Relaxed structures from a DFT study of an O vacancy near the interface of Al2O3 on In-terminated InAs(001)

They can include metastable forms and reference structures, such as a clean host or a free molecule. Learned potentials proposed many of the starting structures, and made any amorphous part.

A periodic cell (Al62As40H2In48O103), relaxed in r2SCAN:
255
Lattice="12.2171 0 0 0 12.2171 0 -0.1269 -0.2775 28.9809" pbc="T T T"
In 3.309 5.407 0
In 2.669 0.144 0.329
In 6.305 8.75 0.52
In 11.901 9.016 0.479
In 6.162 2.917 0.576
In 8.943 6.122 0.553
In 9.2 11.843 0.597
As 1.387 4.189 1.433
As 4.438 7.302 1.627
As 1.431 10.546 1.771
As 10.728 1.321 1.876
As 4.39 1.462 1.856
As 7.41 10.594 1.991
As 7.543 4.536 2.076
As 10.613 7.408 2.081
In 0.068 5.79 3.228
In 2.989 8.939 3.192
In 9.158 2.91 3.347
In 2.853 2.999 3.322
In 9.044 9.031 3.422
In 0.014 12.049 3.43
In 5.881 12.134 3.436
In 5.912 6.019 3.451
As 1.492 7.422 4.791
As 1.478 1.406 4.928
As 7.554 1.397 4.856
As 4.41 4.438 4.919
As 10.704 4.401 4.871
As 7.504 7.518 4.931
As 4.431 10.467 4.857
As 10.619 10.548 4.907
In 9.096 5.94 6.338
In 12.149 8.938 6.347
In 6.013 2.912 6.388
In 6.01 9.043 6.449
In 2.976 12.041 6.406
In 9.059 12.072 6.41
In 12.134 2.877 6.456
In 2.952 5.989 6.465
As 4.514 1.353 7.926
As 7.556 4.443 7.897
As 10.6 7.444 7.909
As 1.425 10.51 7.891
As 10.573 1.375 7.956
As 1.427 4.424 7.969
As 4.527 7.488 7.974
As 7.539 10.567 7.972
In 2.974 2.879 9.448
In 9.072 8.98 9.439
In 3.012 9.07 9.434
In 12.112 12.03 9.425
In 9.047 2.925 9.461
In 6.047 5.929 9.492
In 12.07 5.901 9.486
In 6.032 12.103 9.523
As 1.485 7.462 10.841
As 1.408 1.361 10.963
As 7.547 1.447 11.044
As 4.518 4.357 10.995
As 7.574 7.459 11.015
As 10.606 10.512 10.955
As 4.476 10.596 11.032
As 10.555 4.377 11.074
In 2.938 5.932 12.399
In 0.023 8.984 12.364
In 6.006 8.995 12.501
In 9.097 12.074 12.469
In 2.953 -0.051 12.559
In 12.096 2.802 12.566
In 9.1 5.981 12.619
In 6.005 2.904 12.655
As 4.36 7.493 13.915
As 10.831 7.486 13.92
As 7.484 10.639 13.934
As 1.414 4.426 13.985
As 1.405 10.561 13.975
As 10.65 1.208 14.175
As 4.449 1.38 14.221
As 7.461 4.532 14.201
In 9.22 9.163 15.166
In 8.775 2.578 15.357
In 3.175 3.285 15.523
In 2.919 9.131 15.539
In -0.005 5.94 15.576
In 5.725 6.01 15.632
H 8.285 7.705 15.679
In 12.012 11.678 15.728
In 5.886 11.869 15.716
O 7.212 1.313 15.982
O 4.722 10.086 16.121
O 11.011 9.9 16.267
O 4.003 5.011 16.497
O 10.958 5.151 16.904
O 6.388 7.573 16.883
O 1.405 6.734 16.997
O 1.19 0.087 17.218
O 3.778 7.704 17.183
Al 5.164 8.773 17.225
O 2.367 2.645 17.343
O 8.298 9.827 17.255
O 8.926 2.663 17.406
O 1.744 9.638 17.491
Al 3.041 6.096 17.577
O 9.749 7.747 17.647
Al 7.956 8.079 17.57
Al 7.267 1.365 17.752
O 11.455 1.793 17.772
Al 9.819 5.982 17.845
O 6.009 0.091 17.918
Al 0.921 1.695 17.929
O 8.181 5.356 17.855
Al 10.752 9.205 17.863
Al 1.335 8.085 18.151
O 8.657 0.465 18.447
Al 1.859 11.163 18.386
Al 8.673 10.956 18.534
Al 8.219 3.782 18.564
O 5.683 9.648 18.618
Al 9.984 1.754 18.701
O 6.715 2.806 18.691
O 10.439 10.678 18.798
O 11.999 8.466 18.935
O 3.424 11.509 18.924
Al 2.914 3.171 18.964
O 2.61 4.916 18.965
Al 5.102 11.271 18.993
O 7.521 7.752 19.28
O 5.515 5.169 19.385
O 2.396 7.391 19.369
O 1.581 2.148 19.596
O 10.015 5.918 19.597
O 9.228 3.055 19.844
Al 6.397 6.526 19.887
O 0.787 11.552 19.871
Al 5.77 3.567 19.986
O 8.06 10.213 19.962
O 4.214 2.67 20.067
Al 6.575 9.18 20.19
Al 11.194 11.522 20.156
O 10.64 0.953 20.291
O 0.232 6.2 20.401
O 5.279 7.842 20.388
O 11.554 3.4 20.542
Al 1.972 5.76 20.458
Al 11.149 5.046 20.59
Al 11.653 7.854 20.597
Al 3.571 7.95 20.55
O 5.571 10.865 20.753
Al 9.11 6.584 21.007
Al 0.869 2.834 21.054
O 9.908 8.145 21.067
O 7.476 6.064 21.245
O 3.041 9.476 21.241
Al 1.54 -0.003 21.396
Al 10.11 2.401 21.361
O 6.641 3.599 21.5
Al 8.913 9.735 21.461
O 10.604 10.55 21.529
O 3.294 0.163 21.61
O 1.754 4.27 21.554
O 3.149 6.566 21.555
O 5.911 1.175 21.747
Al 4.228 1.736 21.67
O 7.332 8.786 21.936
Al 4.114 10.766 21.885
O 10.127 5.429 21.993
O 0.359 8.333 21.957
O 0.834 1.442 22.119
O 8.797 1.635 22.283
Al 6.614 11.843 22.278
O 0.861 10.984 22.442
O 8.257 11.164 22.354
Al 1.712 9.404 22.503
Al 7.153 2.332 22.695
Al 7.029 5.074 22.667
O 3.65 2.808 22.901
O 11.018 3.027 23.008
O 5.275 5.133 23.018
Al 4.179 6.536 23.008
Al 11.446 10.787 23.09
O 5.366 10.988 23.172
Al 6.466 8.033 23.327
Al 9.003 0.201 23.427
Al 1.711 4.575 23.363
O 0.319 5.631 23.429
O 10.878 0.238 23.51
O 8.115 3.917 23.471
Al 10.804 4.96 23.618
O 3.013 10.437 23.595
Al 12.104 1.718 23.677
O 7.226 0.614 23.816
Al 0.146 7.479 23.817
O 1.873 8.261 23.802
Al 4.678 3.734 23.94
O 7.321 6.528 23.912
O 2.984 5.627 24.081
O 6.076 2.707 24.219
O 11.558 9.401 24.169
O 1.142 3.184 24.306
O 10.631 6.74 24.274
Al 4.255 11.331 24.451
O 6.548 9.012 24.913
O 8.96 11.284 24.905
O 4.425 0.686 25.104
Al 2.64 9.218 25.096
Al 8.368 3.615 25.158
O 0.627 0.945 25.262
Al 6.438 1.267 25.32
O 10.056 4.247 25.278
Al 7.484 10.429 25.452
O 4.456 4.407 25.61
Al 7.268 6.346 25.703
O 0.51 7.62 25.697
Al 3.608 6.009 25.779
O 3.521 7.826 25.806
O 4.227 10.164 25.771
O 8.152 2.016 25.91
Al 1.347 2.495 25.909
Al 11.997 9.292 25.903
Al 10.408 6.886 25.986
O 1.443 10.216 26.018
Al 5.178 8.445 26.117
O 7.247 4.593 26.165
O 6.446 11.695 26.166
O 5.66 6.751 26.311
O 8.692 7.08 26.419
O 11.381 10.919 26.433
Al 0.661 11.813 26.427
Al 9.688 11.141 26.522
Al 4.088 1.347 26.7
O 5.657 2.156 26.816
Al 5.667 3.946 26.77
Al 10.903 4.075 26.842
O 2.745 2.329 26.861
O 10.698 8.421 26.868
O 8.395 9.937 26.88
O 0.182 3.172 27.014
O 11.458 5.746 26.972
O 2.39 5.699 27.068
Al 0.831 6.631 27.132
Al 5.14 10.941 27.111
Al 8.725 1.766 27.595
O 9.504 0.194 27.666
Al 9.071 8.554 27.72
O 5.547 9.335 27.681
O 4.069 -0.093 27.789
O 10.049 2.904 27.867
O 0.93 0.36 28.021
H 9.269 5.106 28.06
O 5.061 4.242 28.408
O 0.936 7.575 28.55
In 11.947 2.07 28.801
O 7.605 1.526 28.891
O 7.976 7.688 28.864
O 9.969 9.718 28.933

A periodic cell (Al62As40H2In48O103, charge +1, net moment 1 μB), relaxed in r2SCAN:
255
Lattice="12.2171 0 0 0 12.2171 0 -0.1269 -0.2775 28.9809" pbc="T T T"
In 3.309 5.437 0.048
In 2.69 0.171 0.336
In 6.342 8.727 0.515
In 11.954 9.05 0.517
In 6.176 2.966 0.635
In 8.981 6.124 0.563
In 9.24 11.826 0.631
As 1.391 4.183 1.44
As 4.46 7.318 1.643
As 1.468 10.578 1.797
As 10.744 1.323 1.899
As 4.413 1.469 1.869
As 7.426 10.587 1.995
As 7.572 4.568 2.114
As 10.655 7.414 2.078
In 0.088 5.791 3.248
In 3.014 8.954 3.215
In 2.864 2.999 3.332
In 9.172 2.917 3.372
In 9.066 9.027 3.42
In 5.908 12.135 3.443
In 5.918 6.027 3.482
In 0.026 12.054 3.461
As 1.512 7.429 4.797
As 1.491 1.416 4.943
As 7.569 1.4 4.866
As 4.416 4.438 4.931
As 10.719 4.41 4.883
As 7.522 7.528 4.939
As 4.454 10.478 4.869
As 10.63 10.541 4.916
In 9.107 5.947 6.347
In 6.023 2.914 6.395
In 12.162 8.937 6.354
In 2.99 12.047 6.414
In 9.073 12.071 6.414
In 12.146 2.885 6.468
In 2.964 5.994 6.474
In 6.028 9.05 6.458
As 4.524 1.359 7.933
As 7.566 4.447 7.899
As 10.611 7.449 7.915
As 1.436 10.514 7.891
As 10.582 1.38 7.955
As 1.437 4.433 7.975
As 4.54 7.493 7.976
As 7.55 10.574 7.978
In 2.981 2.886 9.449
In 9.079 8.984 9.439
In 3.019 9.07 9.429
In 12.119 12.033 9.418
In 9.054 2.926 9.457
In 6.055 5.932 9.49
In 12.076 5.902 9.49
In 6.04 12.105 9.523
As 1.491 7.465 10.839
As 10.607 10.525 10.948
As 1.408 1.367 10.956
As 7.553 1.45 11.041
As 4.525 4.362 10.994
As 7.58 7.462 11.012
As 4.479 10.598 11.026
As 10.56 4.376 11.073
In 0.017 8.989 12.342
In 2.944 5.936 12.392
In 2.957 -0.043 12.539
In 6.01 9 12.486
In 9.103 12.084 12.464
In 12.093 2.798 12.561
In 6.009 2.902 12.644
In 9.102 5.979 12.608
As 4.374 7.494 13.91
As 10.824 7.498 13.902
As 1.395 10.573 13.949
As 7.488 10.642 13.924
As 1.427 4.415 13.97
As 10.64 1.218 14.184
As 4.461 1.364 14.21
As 7.466 4.524 14.191
In 9.197 9.145 15.157
In 8.762 2.58 15.374
In 3.182 3.259 15.501
In -0.014 5.93 15.523
In 2.926 9.153 15.485
In 5.737 5.995 15.614
H 8.247 7.697 15.678
In 11.996 11.665 15.701
In 5.902 11.858 15.707
O 7.184 1.327 16.018
O 4.713 10.091 16.145
O 10.973 9.905 16.267
O 4.016 4.984 16.484
O 10.873 5.144 16.781
O 6.356 7.55 16.907
O 1.377 6.688 16.989
O 1.166 0.079 17.208
O 3.738 7.682 17.166
Al 5.124 8.747 17.216
O 2.377 2.625 17.332
O 8.214 9.829 17.258
O 8.916 2.674 17.426
Al 3.023 6.061 17.525
O 1.746 9.633 17.465
O 9.71 7.757 17.641
Al 7.917 8.08 17.577
Al 7.241 1.359 17.784
O 11.45 1.8 17.806
O 8.13 5.358 17.841
Al 9.775 5.977 17.762
O 6.014 0.049 17.949
Al 0.919 1.689 17.915
Al 10.744 9.196 17.857
Al 1.346 8.07 18.107
Al 1.838 11.153 18.368
O 8.645 0.469 18.457
Al 8.638 10.959 18.516
Al 8.201 3.791 18.569
Al 9.967 1.765 18.711
O 6.703 2.804 18.742
O 5.58 9.576 18.666
O 10.399 10.66 18.801
Al 2.931 3.146 18.95
O 2.62 4.893 18.947
O 12.008 8.46 18.901
O 3.391 11.507 18.949
Al 5.065 11.238 18.988
O 2.388 7.383 19.35
O 7.486 7.746 19.31
O 5.503 5.166 19.489
O 10.013 5.899 19.505
O 1.596 2.128 19.585
O 9.192 3.062 19.868
O 0.763 11.539 19.863
Al 6.374 6.532 19.963
O 8.02 10.226 19.956
O 4.219 2.664 20.091
Al 5.783 3.562 20.055
Al 11.174 11.529 20.135
Al 6.552 9.181 20.199
O 10.593 0.949 20.311
O 0.229 6.184 20.339
Al 1.948 5.732 20.412
O 11.543 3.392 20.488
Al 11.138 5.038 20.527
Al 3.555 7.946 20.516
O 5.281 7.839 20.556
Al 11.652 7.835 20.552
O 5.553 10.833 20.763
Al 9.106 6.602 20.893
Al 0.841 2.809 21.019
O 9.901 8.167 20.97
O 3.017 9.444 21.25
O 7.487 6.108 21.294
Al 1.521 -0.031 21.386
Al 10.085 2.409 21.367
Al 8.951 9.762 21.412
O 3.103 6.56 21.523
O 10.622 10.548 21.516
O 3.277 0.131 21.625
O 6.682 3.605 21.592
O 1.728 4.245 21.552
O 5.903 1.11 21.683
Al 4.21 1.688 21.651
O 10.137 5.503 21.891
O 0.324 8.291 21.948
Al 4.082 10.731 21.899
O 7.382 8.821 21.961
O 0.817 1.421 22.094
Al 6.599 11.757 22.24
O 8.28 11.183 22.336
O 8.761 1.689 22.353
Al 1.672 9.354 22.496
O 0.868 10.954 22.452
Al 7.068 2.187 22.617
Al 7.09 5.119 22.718
O 3.804 2.758 22.933
O 10.969 2.995 22.947
O 5.279 5.217 23.012
Al 3.992 6.399 22.994
Al 11.443 10.78 23.088
O 5.369 10.909 23.162
Al 1.507 4.552 23.339
Al 8.986 0.21 23.448
O 0.157 5.613 23.406
Al 6.711 8.153 23.421
O 10.857 0.226 23.495
O 8.458 4.337 23.536
Al 12.069 1.708 23.648
Al 10.487 4.941 23.593
O 3.037 10.392 23.603
O 7.154 0.578 23.791
Al 0.05 7.431 23.786
O 1.875 8.201 23.786
Al 4.782 3.752 23.934
O 7.216 6.601 24.023
O 2.847 5.525 24.052
O 11.554 9.374 24.149
O 6.322 2.858 24.177
O 1.062 3.131 24.265
O 10.501 6.74 24.278
Al 4.287 11.302 24.46
O 6.559 9.088 24.939
O 8.95 11.336 24.943
O 4.489 0.689 25.038
Al 8.369 3.632 25.144
Al 2.681 9.178 25.056
O 0.636 0.899 25.23
Al 6.491 1.29 25.329
O 10.091 4.168 25.35
Al 7.497 10.488 25.527
O 4.541 4.537 25.566
O 3.674 7.726 25.623
Al 3.421 5.93 25.73
O 0.461 7.547 25.659
Al 7.322 6.369 25.834
O 4.23 10.141 25.798
O 8.186 2.005 25.885
Al 1.312 2.46 25.874
Al 12.015 9.269 25.887
Al 10.449 6.881 26.007
O 1.465 10.151 25.992
O 7.269 4.602 26.191
Al 5.235 8.444 26.217
O 6.445 11.733 26.212
O 11.409 10.914 26.397
Al 0.701 11.781 26.407
O 8.761 7.088 26.487
Al 4.097 1.388 26.619
O 5.876 6.887 26.621
Al 9.725 11.149 26.552
O 5.648 2.228 26.705
O 2.787 2.417 26.7
Al 5.677 4.012 26.8
Al 10.922 4.047 26.886
O 10.743 8.428 26.878
O 8.43 9.937 26.9
O 0.2 3.139 27.027
O 11.443 5.732 27.038
O 2.331 5.698 27.079
Al 5.121 10.986 27.137
Al 0.783 6.633 27.159
Al 8.737 1.775 27.599
O 4.038 -0.024 27.736
O 9.512 0.199 27.693
Al 9.129 8.563 27.748
O 5.529 9.408 27.744
O 10.073 2.886 27.923
O 0.983 0.362 27.982
H 9.202 5.052 28.074
O 5.029 4.236 28.419
O 0.972 7.655 28.506
O 7.547 1.577 28.826
In 11.959 2.042 28.817
O 8.054 7.727 28.924
O 10.04 9.755 28.918

A periodic cell (Al62As40H2In48O103, charge +2), relaxed in r2SCAN:
255
Lattice="12.2171 0 0 0 12.2171 0 -0.1269 -0.2775 28.9809" pbc="T T T"
In 3.397 5.503 0.039
In 2.711 0.117 0.296
In 6.339 8.765 0.34
O 10.288 10.22 0.251
In 9.039 6.191 0.5
In 6.206 2.909 0.702
In 12.064 9.05 0.665
In 9.18 12.085 0.664
As 1.417 4.245 1.377
As 4.53 7.373 1.609
As 4.4 1.43 1.838
As 1.536 10.613 1.866
As 7.396 10.627 1.879
As 10.766 1.454 1.953
As 7.623 4.614 2.037
As 10.647 7.423 2.106
In 0.113 5.793 3.237
In 3.073 8.968 3.246
In 2.866 3.021 3.275
In 9.176 3.014 3.418
In 5.972 6.056 3.446
In 9.033 9.1 3.361
In 5.904 12.117 3.419
In 0.024 12.102 3.464
As 7.554 1.429 4.822
As 1.515 7.457 4.776
As 1.5 1.468 4.929
As 4.432 4.465 4.867
As 10.736 4.474 4.916
As 7.533 7.578 4.915
As 4.47 10.506 4.898
As 10.609 10.581 4.881
In 12.147 8.973 6.329
In 6.013 2.936 6.369
In 2.979 6.014 6.436
In 9.1 6.006 6.355
In 2.981 12.09 6.414
In 9.055 12.113 6.393
In 12.149 2.914 6.477
In 6.033 9.062 6.468
As 4.516 1.401 7.929
As 10.566 1.406 7.943
As 7.549 4.477 7.879
As 10.597 7.506 7.916
As 1.422 10.543 7.873
As 1.436 4.492 7.954
As 4.529 7.51 7.97
As 7.539 10.612 7.966
In 2.973 2.948 9.425
In 9.041 2.962 9.446
In 9.046 9.025 9.444
In 2.997 9.088 9.419
In 12.091 12.047 9.408
In 6.044 5.952 9.49
In 12.069 5.956 9.478
In 6.014 12.121 9.519
As 1.376 1.431 10.895
As 1.454 7.523 10.861
As 7.538 1.467 11.02
As 4.477 4.43 11.005
As 7.555 7.488 11.025
As 10.587 10.535 10.953
As 4.454 10.607 11.033
As 10.551 4.425 11.053
In 2.858 5.966 12.428
In -0.013 9.03 12.403
In 2.889 -0.002 12.469
In 12.074 2.833 12.538
In 5.935 8.964 12.52
In 9.072 12.089 12.452
In 5.982 2.934 12.585
In 9.142 6.054 12.61
As 7.506 10.575 13.905
As 1.189 10.828 13.94
As 1.367 4.425 14.016
As 4.246 7.52 13.996
As 10.88 7.484 14.008
As 10.627 1.241 14.143
As 4.416 1.394 14.124
As 7.469 4.547 14.105
In 9.287 9.209 15.215
In 8.751 2.603 15.279
In 2.81 9.439 15.306
In 3.142 3.228 15.492
In 5.748 5.923 15.546
In 5.891 11.899 15.527
In 0.012 5.897 15.713
H 8.392 7.677 15.708
O 7.222 1.32 15.891
In 11.895 11.874 15.955
O 4.629 10.112 16.067
O 11.045 9.965 16.344
O 4.077 4.893 16.491
O 6.356 7.571 16.674
O 1.532 6.639 17.027
Al 5.061 8.677 17.049
O 11.099 5.131 17.167
O 1.419 0.094 17.259
O 8.27 9.769 17.253
O 8.949 2.55 17.357
O 2.293 2.703 17.356
Al 7.954 7.981 17.429
O 1.934 9.65 17.417
O 3.78 7.6 17.549
Al 3.136 5.949 17.564
O 5.842 0.212 17.709
Al 7.246 1.359 17.661
O 11.445 1.419 17.684
O 8.238 5.293 17.697
O 9.79 7.723 17.692
Al 10.866 9.127 17.902
Al 0.932 1.649 17.958
Al 9.84 5.97 17.962
Al 1.656 8.061 18.096
O 8.549 0.337 18.433
O 5.676 9.634 18.36
Al 1.932 11.103 18.417
Al 8.276 3.749 18.485
Al 9.928 1.595 18.64
O 6.722 2.835 18.615
Al 8.705 10.821 18.569
Al 5.146 11.252 18.717
O 0.024 8.485 18.835
O 10.458 10.597 18.843
Al 2.87 3.206 18.968
O 2.633 4.95 19.054
O 7.367 7.698 19.126
O 3.487 11.212 19.239
O 5.467 5.226 19.427
O 1.513 2.211 19.619
O 2.306 7.472 19.636
O 9.78 5.807 19.712
O 9.189 2.906 19.775
Al 6.531 9.19 19.825
O 0.813 11.566 19.821
Al 5.763 3.591 19.909
O 4.209 2.671 19.993
Al 6.375 6.54 19.992
O 8.112 9.98 20.005
O 10.648 0.886 20.24
Al 11.231 11.462 20.161
O 0.18 6.157 20.416
O 5.751 10.916 20.435
Al 1.95 5.818 20.527
Al 11.864 7.876 20.497
O 11.455 3.426 20.599
Al 11.025 5.084 20.642
O 5.356 7.987 20.579
Al 3.606 7.975 20.683
O 10.142 8.166 20.665
Al 0.796 2.893 21.083
Al 9.111 6.798 21.238
Al 4.097 10.939 21.175
Al 10.04 2.293 21.285
O 7.463 6.086 21.3
Al 1.481 0.061 21.369
O 3.067 9.498 21.383
O 3.223 0.26 21.488
O 6.534 3.579 21.491
Al 9.1 9.584 21.478
Al 4.243 1.758 21.593
O 10.614 10.563 21.573
O 5.894 1.106 21.667
O 1.629 4.34 21.672
O 3.183 6.6 21.706
O 0.381 8.306 22.034
O 0.748 1.467 22.11
O 10.093 5.502 22.125
O 8.723 1.474 22.187
Al 6.561 11.723 22.177
O 8.168 10.943 22.331
O 0.793 10.999 22.318
O 8.567 8.182 22.495
Al 7.114 2.249 22.599
Al 1.708 9.467 22.6
Al 6.998 5.028 22.667
O 5.099 10.881 22.752
O 3.662 2.749 22.861
O 10.88 2.914 22.985
O 5.23 5.171 23.106
Al 11.457 10.829 23.115
Al 3.921 6.34 23.249
Al 8.918 0.055 23.355
O 8.122 3.766 23.375
O 10.807 0.225 23.507
Al 1.439 4.569 23.474
Al 10.665 4.64 23.57
O 7.139 0.424 23.741
Al 12.016 1.645 23.675
O 0.03 5.625 23.671
Al 0 7.596 23.836
O 2.622 10.628 23.816
Al 4.684 3.639 23.912
O 1.857 8.264 23.935
O 7.423 6.167 24.095
O 6.099 2.606 24.173
O 2.805 5.361 24.207
Al 8.498 7.595 24.18
Al 4.192 11.214 24.162
O 0.928 3.099 24.296
O 10.346 7.239 24.326
O 11.67 9.518 24.251
O 4.256 7.369 24.683
O 7.034 8.821 24.942
O 8.994 11.261 24.918
O 4.473 0.478 24.979
Al 8.289 3.471 25.086
Al 2.52 9.418 25.087
Al 6.401 1.098 25.246
O 9.977 4.216 25.236
O 0.57 0.84 25.261
O 4.291 9.861 25.485
O 4.532 4.275 25.6
Al 7.61 10.354 25.575
O 0.31 7.602 25.721
O 8.156 1.869 25.849
Al 3.819 5.886 25.767
Al 5.473 8.269 25.754
Al 1.268 2.393 25.878
Al 7.206 6.039 25.883
Al 11.947 9.306 26.037
O 8.649 6.996 26.101
Al 10.443 6.955 26.093
O 6.423 11.54 26.102
O 7.23 4.324 26.288
O 1.431 10.134 26.28
O 5.651 6.617 26.495
O 11.375 10.932 26.519
Al 9.731 11.364 26.525
Al 0.665 11.799 26.522
Al 4.035 1.147 26.554
O 5.606 1.926 26.745
O 2.756 2.221 26.658
Al 5.618 3.683 26.819
Al 10.875 4.071 26.794
Al 5.063 10.747 26.904
O 0.129 3.117 26.983
O 11.479 5.716 26.95
O 2.564 5.963 27.029
Al 0.858 6.637 27.125
O 10.636 8.446 27.053
O 8.527 10.145 27.078
O 5.58 9.171 27.43
Al 8.71 1.845 27.576
O 3.928 11.881 27.583
O 9.669 0.38 27.709
O 9.957 3.051 27.878
H 9.18 5.316 27.903
O 0.947 0.413 28.06
Al 9.268 8.933 28.095
O 5.02 4.088 28.416
O 0.94 7.621 28.508
In 11.909 2.106 28.825
O 8.11 7.808 28.8
O 7.603 1.513 28.868
